Calculated properties

LAK on r2SCAN geometries predicts that an In atom (bonded to 5 O at 2.07 to 2.23 Å) in amorphous InGaZnO4 with a low mass density of 4.75 g cm⁻³ (no defects, quench #5) (remark: such values missed their lab check, which had only other elements; a learned potential made the glass) has a quadrupole coupling C_Q of ¹¹⁵In of 404 MHz.